hydroxylated (101) face of α-cristobalite SiO<sub>2</sub> with 4.9 OH nm⁻² present as single silanols, band of the Si-O stretch of OH bonded to Si (mixed with the bend of OH bonded to Si; motion of the slab's own bonds; the lower in wavenumber of 2 such; one mode per cell) at the reacting site after the step Zr-O-H* + HfCl4 → Zr-O-HfCl3* + HCl (earlier: ZrCl4 binds at O-H and loses Cl as HCl, then H2O replaces the grafted group's Cl with OH, releasing HCl (three times)), 1.6 nm² cell by rev-vdW-DF2 (remark: such values missed their lab check in r2SCAN+rVV10; the product may have lower forms) => harmonic wavenumber 889 cm-1